Relaxed structures from a DFT study of interstitial H near the interface of SiO2 on GaN(1-100)

They can include metastable forms and reference structures, such as a clean host or a free molecule. Learned potentials proposed many of the starting structures, and made any amorphous part.

A periodic cell (Ga80H5N80O70Si35, charge -1), relaxed in r2SCAN:
270
Lattice="12.7344 0 0 0 10.3688 0 -0.7418 0.9081 25.2844" pbc="T T T"
N 10.914 4.678 0.408
Ga 10.936 2.709 0.575
N 4.593 4.845 0.628
Ga 10.967 7.918 0.628
Ga 1.429 8.05 0.611
N 10.893 9.871 0.649
N 1.502 10.042 0.611
Ga 1.433 2.798 0.694
N 7.729 4.602 0.694
N 1.422 4.749 0.671
Ga 7.771 8.01 0.687
Ga 4.625 2.889 0.804
Ga 4.582 8.065 0.813
N 4.661 10.018 0.838
Ga 7.765 2.692 0.937
N 7.735 9.978 0.905
Ga 12.551 0.232 1.492
Ga 9.362 5.35 1.526
Ga 12.497 5.418 1.454
N 12.541 2.183 1.576
Ga 6.195 5.425 1.645
Ga 2.992 5.486 1.594
N 9.374 7.3 1.62
N 12.58 7.37 1.586
Ga 9.387 0.2 1.712
Ga 3.022 0.286 1.697
N 9.438 2.145 1.723
N 3.016 2.237 1.69
N 2.952 7.426 1.686
N 6.192 7.369 1.689
Ga 6.189 0.265 1.838
N 6.146 2.204 1.834
N 12.523 4.785 3.345
Ga 12.53 2.823 3.41
N 2.99 4.813 3.438
N 9.366 4.771 3.412
Ga 12.551 8.005 3.418
N 12.551 9.969 3.377
Ga 9.396 2.818 3.512
Ga 2.99 2.858 3.506
N 6.171 4.802 3.493
Ga 2.963 8.028 3.508
Ga 6.183 7.999 3.523
Ga 9.374 7.966 3.454
N 9.375 9.924 3.523
N 2.989 9.985 3.507
Ga 6.175 2.853 3.605
N 6.173 9.948 3.615
Ga 1.367 5.431 4.335
Ga 10.962 5.418 4.338
Ga 10.984 0.221 4.378
Ga 1.372 0.252 4.37
N 1.377 2.208 4.38
N 7.8 2.187 4.448
N 10.983 2.179 4.412
Ga 4.567 5.445 4.399
Ga 7.789 5.421 4.385
N 1.374 7.382 4.415
N 4.563 7.39 4.429
N 7.787 7.366 4.421
N 10.977 7.367 4.388
Ga 7.796 0.227 4.451
Ga 4.564 0.251 4.458
N 4.561 2.205 4.46
Ga 1.373 2.84 6.217
Ga 10.952 2.832 6.234
N 1.373 4.796 6.191
N 4.571 4.799 6.24
N 7.774 4.788 6.231
N 10.945 4.788 6.197
Ga 1.38 8.022 6.25
Ga 10.966 8.01 6.231
N 1.378 9.977 6.214
N 10.961 9.965 6.224
Ga 4.567 2.846 6.274
Ga 7.782 2.834 6.269
Ga 4.56 8.021 6.268
Ga 7.773 8.012 6.257
N 4.558 9.972 6.276
N 7.772 9.963 6.277
N 2.961 2.2 7.145
Ga -0.21 5.431 7.144
Ga 2.961 5.437 7.135
N -0.205 2.196 7.156
N 6.177 2.199 7.165
N 9.37 2.196 7.186
Ga 6.178 5.431 7.152
Ga 9.367 5.424 7.155
N -0.191 7.383 7.205
N 2.962 7.389 7.2
N 6.161 7.381 7.169
N 9.377 7.376 7.161
Ga -0.198 10.609 7.158
Ga 2.957 10.614 7.161
Ga 6.163 10.611 7.162
Ga 9.375 10.608 7.16
Ga -0.223 2.842 8.981
Ga 2.963 2.842 8.968
Ga 6.172 2.844 8.995
Ga 9.346 2.84 9.025
N -0.223 4.799 8.988
N 2.958 4.8 8.967
N 6.177 4.797 8.992
N 9.355 4.79 8.999
Ga 6.146 8.02 9.009
Ga 9.372 8.021 8.993
N -0.207 9.972 8.991
N 2.955 9.975 8.989
N 6.147 9.97 8.983
N 9.354 9.977 8.992
Ga -0.182 8.023 9.059
Ga 2.956 8.03 9.057
N 1.37 2.183 9.856
N 4.569 2.189 9.862
N 10.936 2.209 9.945
Ga 4.563 5.444 9.875
Ga 7.772 5.411 9.947
Ga 1.37 5.463 9.9
N 7.765 7.363 9.866
Ga 1.377 10.588 9.937
Ga 4.551 10.597 9.907
Ga 7.738 10.629 9.879
Ga 10.945 10.617 9.916
N 7.745 2.217 9.957
Ga 10.928 5.421 9.957
N 4.55 7.394 9.977
N 10.952 7.376 9.957
N 1.399 7.408 10.075
Ga 1.369 2.879 11.635
Ga 4.553 2.848 11.665
N 1.352 4.841 11.704
N 4.563 4.804 11.675
Ga 7.759 8.036 11.656
N 4.521 9.96 11.723
N 7.711 9.982 11.674
N 10.939 9.966 11.73
Ga 7.709 2.84 11.825
Ga 10.936 2.862 11.786
N 7.785 4.782 11.808
N 10.899 4.809 11.809
Ga 4.56 8.025 11.849
Ga 10.944 8.017 11.784
N 1.373 9.943 11.758
Ga 1.399 8.023 12.019
N 2.944 2.235 12.508
N -0.17 2.166 12.616
N 9.334 2.156 12.649
Ga 2.974 5.414 12.636
N 6.231 7.333 12.616
Ga 9.314 10.591 12.6
N 6.084 2.139 12.72
Ga -0.218 5.397 12.744
Ga 6.141 5.375 12.669
N 9.306 7.434 12.658
Ga 6.123 10.547 12.67
Ga -0.21 10.566 12.701
Ga 2.952 10.625 12.715
Ga 9.338 5.453 12.841
N -0.257 7.347 12.912
N 3.072 7.361 13.089
H 9.367 2.425 13.636
O 2.902 4.454 14.139
Si 0.035 2.8 14.245
Si 2.891 2.868 14.156
O -0.145 4.387 14.244
O 6.001 4.392 14.193
O 6.05 9.538 14.188
O 9.119 9.789 14.192
H 2.869 10.306 14.19
Si 5.758 2.819 14.344
Si 6.334 7.967 14.269
Si 9.187 8.194 14.271
O -0.243 9.641 14.275
Si 12.13 8.101 14.531
O 9.488 5.093 14.617
O 1.501 2.313 14.772
O 4.262 2.348 14.814
O 5.162 7.078 14.944
Si 3.575 7.457 14.884
O 7.795 7.605 14.889
O 10.583 7.786 14.944
O 11.618 2.029 15.059
O 6.649 2.082 15.431
O 3.575 8.909 15.628
O 2.793 6.423 15.841
O 0.135 7.404 15.769
Si 9.356 4.764 16.203
O 7.963 4.002 16.424
Si 11.39 2.399 16.623
O 10.504 3.721 16.67
Si 7.299 2.608 16.819
O 8.236 1.361 17.138
Si 3.775 9.189 17.235
O 0.094 2.728 17.274
O 9.386 5.946 17.291
O 10.793 1.114 17.361
Si -0.017 7.572 17.402
Si 2.702 6.424 17.481
O 0.243 9.154 17.631
O 2.629 10.271 17.599
O 1.163 6.592 17.939
O 3.547 7.731 17.932
O 5.161 9.72 17.863
O 6.343 2.952 18.059
Si 9.392 0.965 18.172
O 3.33 5.11 18.172
O 11.362 7.226 18.153
Si 1.321 9.961 18.505
Si 9.944 6.611 18.682
O 9.255 9.846 18.66
Si 0.401 2.493 18.847
O 0.752 0.949 19.12
O 1.607 3.442 19.226
O 9.377 2.124 19.317
O 4.14 2.819 19.294
O 8.836 7.56 19.286
Si 3.076 4.015 19.352
Si 5.719 2.534 19.484
Si 5.587 9.812 19.469
O 11.874 2.908 19.738
O 1.752 8.969 19.683
O 5.974 0.988 19.77
O 6.805 8.829 19.767
O 10.359 5.562 19.901
Si 8.505 9.102 19.969
Si 10.542 2.31 20.425
O 4.251 9.553 20.394
O 6.316 3.397 20.736
H 8.161 10.389 20.69
O 3.164 4.636 20.835
Si 2.901 8.76 20.781
O 3.272 7.204 20.861
O 10.904 0.855 20.997
O 8.133 5.275 21.191
O 5.476 5.837 21.231
O 9.676 8.81 21.224
Si 9.737 5.031 21.296
O 10.039 3.441 21.465
Si 6.654 4.759 21.537
Si 3.878 5.891 21.512
O -0.535 8.977 21.781
Si 10.784 9.805 21.79
O 2.161 9.168 22.153
O 10.349 5.694 22.698
Si 0.681 9.302 22.797
O 3.484 5.828 23.101
O 0.378 10.886 23.125
O 6.643 4.659 23.175
O 10.604 10.35 23.328
O 8.271 11.014 23.835
O 2.68 0.907 23.863
O 8.284 6.577 23.942
O 5.478 11.074 23.898
Si 9.894 6.43 24.068
O 5.651 6.833 24.145
Si 6.903 5.838 24.236
O 0.636 8.44 24.168
Si 9.817 0.993 24.262
Si 1.144 1.303 24.269
O 10.166 2.56 24.361
O 0.841 2.867 24.377
Si 4.057 6.64 24.359
O 10.485 7.874 24.371
Si 6.922 1.161 24.538
Si 4.085 1.309 24.508
O 3.505 8.121 24.532
H 7.079 8.721 24.466
O 4.14 2.905 24.553
O 7.034 2.733 24.66
H 0.715 5.992 24.987

A periodic cell (Ga80H5N80O70Si35, net moment 1 μB), relaxed in r2SCAN:
270
Lattice="12.7344 0 0 0 10.3688 0 -0.7418 0.9081 25.2844" pbc="T T T"
N 10.899 4.713 0.398
Ga 10.908 2.736 0.596
N 4.586 4.835 0.618
Ga 1.39 8.05 0.609
N 10.845 9.902 0.65
N 1.464 10.04 0.585
Ga 1.406 2.8 0.687
N 7.718 4.61 0.682
N 1.4 4.752 0.661
Ga 10.931 7.948 0.67
Ga 7.738 8.012 0.696
Ga 4.596 2.876 0.807
Ga 4.552 8.054 0.793
N 4.625 10.012 0.811
N 7.699 9.983 0.891
Ga 7.734 2.694 0.959
Ga 12.523 0.243 1.505
Ga 12.491 5.427 1.48
N 12.512 2.192 1.565
Ga 9.347 5.366 1.558
Ga 2.97 5.478 1.595
N 9.339 7.313 1.622
N 12.55 7.381 1.581
Ga 9.344 0.213 1.736
Ga 2.987 0.28 1.692
N 2.984 2.231 1.675
N 9.409 2.158 1.722
Ga 6.17 5.424 1.665
N 2.924 7.421 1.654
N 6.159 7.365 1.676
Ga 6.147 0.259 1.84
N 6.114 2.2 1.831
N 12.504 4.782 3.343
Ga 12.51 2.82 3.417
N 2.972 4.805 3.425
N 9.347 4.769 3.414
Ga 12.531 8.005 3.429
N 12.526 9.967 3.368
Ga 2.965 2.849 3.504
Ga 9.372 2.817 3.529
N 6.153 4.792 3.49
Ga 2.941 8.019 3.498
Ga 6.156 7.992 3.526
Ga 9.347 7.966 3.473
N 9.348 9.923 3.526
N 2.964 9.975 3.49
Ga 6.147 2.844 3.615
N 6.146 9.94 3.605
Ga 1.351 5.422 4.341
Ga 1.351 0.243 4.372
Ga 10.962 0.217 4.385
N 1.355 2.198 4.373
N 7.774 2.178 4.444
N 10.963 2.173 4.408
Ga 4.544 5.435 4.404
Ga 7.767 5.415 4.396
Ga 10.946 5.414 4.35
N 1.356 7.373 4.405
N 4.537 7.379 4.417
N 7.759 7.358 4.417
N 10.955 7.363 4.383
Ga 4.536 0.239 4.459
Ga 7.766 0.22 4.46
N 4.533 2.193 4.454
Ga 1.356 2.826 6.217
Ga 10.938 2.82 6.239
N 1.359 4.781 6.189
N 4.553 4.785 6.237
N 7.757 4.775 6.232
N 10.933 4.776 6.198
Ga 1.366 8.008 6.249
Ga 10.951 7.999 6.234
N 1.362 9.963 6.209
N 10.946 9.952 6.222
Ga 4.546 2.832 6.274
Ga 7.763 2.822 6.273
Ga 4.54 8.007 6.266
Ga 7.753 8 6.26
N 4.54 9.957 6.272
N 7.753 9.95 6.277
N 2.942 2.183 7.144
Ga 2.944 5.422 7.138
Ga 12.513 5.416 7.148
N 6.157 2.184 7.161
N 9.354 2.181 7.182
N 12.515 2.18 7.158
Ga 6.158 5.417 7.151
Ga 9.353 5.41 7.154
N -0.204 7.367 7.201
N 2.947 7.373 7.199
N 6.142 7.366 7.165
N 9.36 7.361 7.155
Ga 2.94 10.598 7.161
Ga 6.144 10.597 7.163
Ga 9.359 10.594 7.159
Ga 12.523 10.594 7.158
Ga -0.232 2.824 8.983
Ga 2.946 2.825 8.964
Ga 6.157 2.829 8.988
Ga 9.338 2.822 9.02
N -0.23 4.779 8.995
N 2.944 4.782 8.974
N 6.162 4.781 8.993
N 9.347 4.772 9
Ga 6.134 8.005 9.003
Ga 9.363 8.004 8.985
N -0.214 9.952 8.993
N 2.945 9.957 8.992
N 6.136 9.954 8.987
N 9.346 9.959 8.993
Ga -0.188 8.003 9.053
Ga 2.946 8.012 9.055
N 1.359 2.164 9.87
N 4.553 2.172 9.859
N 7.734 2.198 9.948
Ga 1.36 5.442 9.911
Ga 4.548 5.43 9.871
Ga 7.76 5.396 9.93
N 7.756 7.348 9.864
Ga 1.368 10.569 9.936
Ga 4.539 10.581 9.903
Ga 7.73 10.612 9.872
Ga 10.937 10.598 9.909
N 10.927 2.188 9.95
Ga 10.922 5.4 9.952
N 4.541 7.379 9.981
N 10.943 7.353 9.953
N 1.391 7.385 10.083
Ga 4.532 2.838 11.646
Ga 1.363 2.856 11.643
Ga 7.762 8.023 11.644
N 1.348 4.819 11.728
N 4.55 4.794 11.681
N 4.519 9.948 11.729
N 10.936 9.943 11.732
N 7.711 9.967 11.678
Ga 7.707 2.826 11.797
Ga 10.93 2.837 11.782
N 7.777 4.769 11.8
N 10.895 4.785 11.817
Ga 4.561 8.014 11.838
Ga 10.943 7.995 11.766
N 1.372 9.924 11.767
Ga 1.399 8.001 12.004
N 2.941 2.215 12.531
N -0.177 2.135 12.64
N 9.322 2.139 12.648
Ga 6.136 5.372 12.644
N 6.238 7.329 12.623
Ga 9.313 10.575 12.593
N 6.074 2.132 12.697
Ga 2.972 5.403 12.654
N 9.309 7.412 12.662
Ga -0.215 10.533 12.696
Ga 6.121 10.534 12.656
Ga 2.95 10.601 12.718
Ga -0.224 5.359 12.755
Ga 9.329 5.431 12.808
N -0.259 7.314 12.911
N 3.095 7.362 13.121
H 9.341 2.419 13.63
Si 2.896 2.851 14.169
O 2.895 4.438 14.164
O 5.99 4.406 14.188
O 6.081 9.542 14.2
O 9.161 9.774 14.203
H 2.878 10.282 14.199
Si 0.031 2.758 14.26
Si 5.753 2.831 14.283
O -0.199 4.34 14.276
Si 6.363 7.968 14.262
Si 9.208 8.177 14.261
O -0.25 9.612 14.288
Si 12.133 8.066 14.503
O 9.419 5.01 14.605
O 1.505 2.303 14.808
O 4.286 2.347 14.833
Si 3.62 7.477 14.872
O 7.819 7.604 14.909
O 5.202 7.094 14.98
O 10.592 7.741 14.959
O 11.637 1.948 15.105
O 6.737 2.148 15.352
O 0.159 7.362 15.743
O 3.639 8.905 15.707
O 2.833 6.435 15.83
Si 9.343 4.739 16.177
Si 11.356 2.339 16.636
O 7.896 4.142 16.595
O 10.403 3.614 16.671
Si 7.205 2.723 16.765
O 8.103 1.511 17.289
O 0.04 2.671 17.326
O 9.554 5.931 17.252
Si 3.882 9.125 17.3
Si 2.763 6.386 17.446
Si 0.096 7.563 17.351
O 10.691 1.121 17.475
O 0.443 9.125 17.579
O 2.817 10.276 17.74
O 6.056 2.985 17.894
O 1.223 6.541 17.926
O 3.623 7.66 17.976
O 5.293 9.584 17.999
O 3.368 5.033 18.109
O 11.468 7.322 18.168
Si 9.289 1.138 18.266
Si 1.45 9.916 18.539
Si 10.104 6.59 18.608
Si 0.432 2.408 18.864
O 9.01 10.083 18.887
O 0.751 0.857 19.145
O 1.732 3.256 19.174
O 8.929 7.556 19.16
O 9.316 2.305 19.428
Si 5.702 2.572 19.383
Si 3.037 4.107 19.392
Si 5.62 9.871 19.579
O 6.066 1.069 19.731
O 4.255 3.079 19.741
O 1.878 8.896 19.703
O 11.948 2.919 19.79
O 10.459 5.645 19.91
Si 8.541 8.929 19.892
O 6.917 9.025 20.092
H 7.71 3.044 20.371
Si 10.585 2.423 20.474
O 6.792 3.38 20.532
O 4.282 9.748 20.497
O 2.833 4.963 20.732
Si 2.973 8.834 20.878
O 10.827 0.929 20.98
O 8.201 5.427 21.12
O 5.386 5.494 21.107
O 3.654 7.397 21.053
Si 9.823 5.168 21.323
O 9.407 9.096 21.264
O 10.065 3.565 21.49
Si 6.774 4.836 21.54
Si 3.841 5.904 21.543
O 12.06 9.013 21.763
Si 10.704 9.917 21.828
O 2.067 9.172 22.152
O 10.399 5.836 22.691
Si 0.581 9.316 22.793
O 6.769 4.637 23.121
O 3.465 5.753 23.107
O 0.322 10.905 23.093
O 10.544 10.438 23.333
O 2.635 0.912 23.827
O 8.213 11.061 23.804
O 8.282 6.568 23.888
O 5.434 11.093 23.865
O 5.634 6.741 24.021
Si 9.889 6.488 24.114
O 0.545 8.445 24.143
Si 9.743 1.047 24.304
Si 1.1 1.307 24.259
O 10.084 2.615 24.349
Si 6.923 5.824 24.252
O 0.79 2.871 24.353
Si 4.049 6.601 24.363
O 10.408 7.964 24.361
Si 6.864 1.178 24.547
Si 4.035 1.312 24.498
O 4.088 2.91 24.532
O 3.522 8.095 24.489
H 7.018 8.694 24.471
O 6.955 2.754 24.662
H 0.686 5.999 24.979

A periodic cell (Ga80H5N80O70Si35, charge -1), relaxed in r2SCAN:
270
Lattice="12.7344 0 0 0 10.3688 0 -0.7418 0.9081 25.2844" pbc="T T T"
N 10.885 4.71 0.425
Ga 10.899 2.738 0.591
N 4.566 4.852 0.63
Ga 10.935 7.943 0.641
Ga 1.395 8.058 0.594
N 10.853 9.897 0.648
N 1.461 10.05 0.601
Ga 1.401 2.81 0.69
N 7.708 4.649 0.736
N 1.391 4.762 0.67
Ga 7.738 8.027 0.704
Ga 4.593 2.898 0.8
Ga 4.545 8.07 0.796
N 4.62 10.025 0.832
Ga 7.729 2.726 0.929
N 7.698 9.987 0.913
Ga 12.517 0.248 1.492
Ga 12.475 5.436 1.464
N 12.508 2.199 1.575
Ga 9.339 5.378 1.558
Ga 2.965 5.495 1.591
N 9.349 7.324 1.631
N 12.552 7.388 1.585
Ga 9.345 0.225 1.718
Ga 2.985 0.294 1.69
N 2.981 2.245 1.685
N 9.4 2.171 1.727
Ga 6.156 5.444 1.661
N 2.915 7.436 1.678
N 6.151 7.385 1.69
Ga 6.15 0.281 1.834
N 6.114 2.221 1.832
N 12.502 4.797 3.349
Ga 12.507 2.835 3.412
N 2.966 4.822 3.436
N 9.349 4.786 3.431
Ga 12.531 8.018 3.419
N 12.526 9.982 3.374
Ga 9.371 2.833 3.519
Ga 2.964 2.866 3.501
N 6.146 4.814 3.504
Ga 2.937 8.037 3.502
Ga 6.154 8.014 3.523
Ga 9.352 7.985 3.464
N 9.352 9.942 3.526
N 2.962 9.994 3.502
Ga 6.149 2.865 3.604
N 6.147 9.963 3.613
Ga 1.347 5.44 4.339
Ga 10.946 5.43 4.35
Ga 10.963 0.233 4.379
Ga 1.348 0.26 4.37
N 1.353 2.216 4.379
N 7.775 2.198 4.448
N 10.962 2.19 4.412
Ga 7.767 5.434 4.392
Ga 4.541 5.454 4.403
N 1.351 7.39 4.415
N 4.535 7.399 4.426
N 7.762 7.378 4.419
N 10.958 7.38 4.39
Ga 7.77 0.239 4.451
Ga 4.537 0.26 4.456
N 4.535 2.213 4.456
Ga 1.356 2.844 6.216
Ga 10.942 2.837 6.236
N 1.357 4.8 6.193
N 4.553 4.804 6.241
N 7.762 4.794 6.234
N 10.938 4.793 6.203
Ga 10.955 8.016 6.234
N 1.362 9.982 6.213
N 10.951 9.97 6.223
Ga 7.768 2.84 6.269
Ga 4.548 2.85 6.271
Ga 1.364 8.026 6.25
Ga 4.542 8.027 6.266
Ga 7.758 8.018 6.256
N 4.541 9.977 6.274
N 7.759 9.969 6.276
N 2.943 2.202 7.139
Ga 2.944 5.441 7.138
Ga 6.163 5.434 7.149
N 6.161 2.201 7.154
N 9.36 2.198 7.18
N 12.517 2.199 7.162
Ga 9.358 5.427 7.156
Ga 12.514 5.433 7.156
N -0.203 7.385 7.209
N 2.947 7.392 7.199
N 6.146 7.384 7.162
N 9.365 7.379 7.156
Ga -0.21 10.612 7.162
Ga 2.941 10.617 7.161
Ga 6.149 10.614 7.158
Ga 9.364 10.611 7.157
Ga -0.227 2.839 8.992
Ga 2.95 2.841 8.961
Ga 6.165 2.842 8.983
Ga 9.35 2.836 9.02
N -0.226 4.796 9.001
N 2.946 4.799 8.968
N 6.17 4.795 8.985
N 9.358 4.786 8.997
Ga 6.141 8.019 9.002
Ga 9.372 8.018 8.989
N -0.211 9.968 8.994
N 2.945 9.974 8.987
N 6.143 9.968 8.978
N 9.357 9.973 8.988
Ga -0.185 8.019 9.065
Ga 2.948 8.029 9.056
N 4.557 2.186 9.838
N 1.366 2.181 9.866
N 7.745 2.207 9.928
Ga 4.556 5.443 9.867
Ga 7.77 5.407 9.933
Ga 1.368 5.457 9.917
N 7.763 7.359 9.852
Ga 1.372 10.584 9.943
Ga 4.544 10.596 9.899
Ga 7.739 10.621 9.87
Ga 10.943 10.61 9.921
N 10.934 2.202 9.956
Ga 10.924 5.412 9.972
N 4.546 7.392 9.965
N 10.949 7.367 9.96
N 1.395 7.402 10.081
Ga 4.545 2.847 11.636
Ga 7.772 8.021 11.644
Ga 1.38 2.868 11.65
N 1.361 4.832 11.726
N 4.557 4.804 11.664
N 4.523 9.952 11.712
N 7.725 9.967 11.664
N 10.943 9.952 11.735
Ga 7.719 2.829 11.787
Ga 10.945 2.846 11.804
N 7.79 4.77 11.782
N 10.9 4.793 11.83
Ga 4.569 8.019 11.833
Ga 10.949 8 11.788
N 1.374 9.936 11.764
Ga 1.407 8.015 12.023
N 2.96 2.223 12.514
N 6.085 2.129 12.63
N 9.331 2.142 12.643
N -0.154 2.15 12.635
Ga 6.146 5.362 12.643
N 6.243 7.319 12.594
Ga 6.131 10.538 12.645
Ga 9.316 10.579 12.603
Ga 2.988 5.412 12.659
N 9.311 7.402 12.658
Ga -0.209 10.549 12.712
Ga 2.961 10.614 12.716
Ga -0.213 5.372 12.764
Ga 9.321 5.415 12.854
N -0.249 7.324 12.918
N 3.091 7.376 13.082
H 9.321 2.42 13.628
Si 2.954 2.853 14.169
O 2.959 4.44 14.156
O 6.03 4.368 14.154
Si 6.352 7.949 14.244
O 6.075 9.52 14.16
O 9.153 9.76 14.192
H 2.876 10.272 14.189
Si 0.075 2.772 14.271
Si 5.825 2.786 14.261
O -0.149 4.356 14.268
Si 9.199 8.166 14.264
O -0.251 9.613 14.283
Si 12.131 8.071 14.533
O 9.34 4.968 14.625
O 1.555 2.313 14.791
O 4.345 2.312 14.781
O 5.184 7.052 14.916
Si 3.615 7.498 14.871
O 7.805 7.589 14.888
O 10.584 7.727 14.945
O 11.698 1.946 15.086
O 6.87 2.023 15.184
O 3.706 8.927 15.663
O 2.772 6.483 15.786
O 0.137 7.385 15.777
Si 9.23 4.615 16.209
Si 11.38 2.305 16.633
O 10.382 3.546 16.611
O 7.813 3.954 16.57
Si 7.139 2.488 16.736
O 8.219 1.379 17.171
O 0.038 2.716 17.334
O 9.42 5.814 17.283
Si 3.878 9.161 17.286
O 10.777 1.006 17.365
Si 2.746 6.401 17.423
Si 0.033 7.514 17.408
O 2.711 10.238 17.619
O 5.86 2.487 17.656
O 0.311 9.078 17.699
O 1.211 6.533 17.926
O 3.607 7.682 17.92
O 3.38 5.057 18.011
O 5.255 9.643 17.991
Si 9.381 1.06 18.195
O 11.401 7.138 18.153
Si 1.413 9.906 18.529
Si 10.005 6.467 18.638
Si 0.512 2.451 18.862
O 9.127 10.011 18.857
O 0.771 0.879 19.11
O 1.834 3.267 19.125
H 7.099 3.707 19.122
O 8.896 7.505 19.176
O 9.529 2.255 19.282
Si 3.188 4.092 19.314
Si 6.01 2.735 19.426
O 4.412 3.13 19.534
Si 5.675 10.005 19.556
O 6.234 1.114 19.715
O 1.92 8.929 19.695
O 12.069 2.929 19.851
O 10.325 5.534 19.948
Si 8.54 8.912 19.866
O 6.928 9.04 20.029
Si 10.668 2.377 20.427
O 4.321 9.812 20.483
O 2.955 4.985 20.651
Si 3.028 8.893 20.863
O 10.915 0.88 20.951
O 3.645 7.442 21.085
O 6.326 3.114 21.166
O 8.107 5.173 21.287
O 5.477 5.634 21.251
O 9.414 9.074 21.252
Si 9.706 4.997 21.36
O 10.141 3.44 21.517
Si 3.914 5.933 21.513
Si 6.64 4.568 21.691
O 12.077 8.985 21.78
Si 10.715 9.892 21.794
O 2.091 9.242 22.135
O 10.315 5.728 22.727
Si 0.607 9.324 22.774
O 3.482 5.787 23.099
O 0.31 10.906 23.113
O 6.643 4.695 23.326
O 10.542 10.417 23.315
O 8.22 11.024 23.832
O 2.629 0.917 23.857
O 5.429 11.066 23.905
O 8.262 6.662 23.982
Si 9.866 6.468 24.1
O 0.574 8.46 24.141
O 5.614 6.895 24.172
Si 9.752 1.035 24.279
Si 1.093 1.313 24.259
Si 6.883 5.923 24.295
O 10.098 2.6 24.37
O 0.787 2.877 24.371
Si 4.021 6.637 24.35
O 10.469 7.915 24.373
Si 6.869 1.162 24.542
Si 4.038 1.317 24.5
O 3.43 8.107 24.526
H 7.057 8.754 24.481
O 4.094 2.911 24.551
O 6.99 2.727 24.681
H 0.683 6.003 24.986
